Calculated properties

[DFT-r2SCAN] Nb2MoRu in Fm-3m: ρ_calc = 9.82 g/cm³, formation energy with respect to competing phases = -31 meV per atom, E_coh = 6.46 eV/atom, total density of states (TDOS) at EF = 0.43 per eV per atom
[DFT-r2SCAN] Sr3TeO6 in P2_1/c: ρ_calc = 5.42 g/cm³, formation energy with respect to competing phases = 6 meV per atom, E_coh = 5.02 eV/atom
[r2SCAN+rVV10] MnIr5 in P2/m: ρ_calc = 20.15 g/cm³, formation energy with respect to competing phases = 17 meV per atom, E_coh = 7.00 eV/atom, total density of states (TDOS) at EF = 0.76 per eV per atom
[DFT-r2SCAN] In2GeS in I-42d: ρ_calc = 4.99 g/cm³, formation energy with respect to competing phases = 16 meV per atom, E_coh = 3.25 eV/atom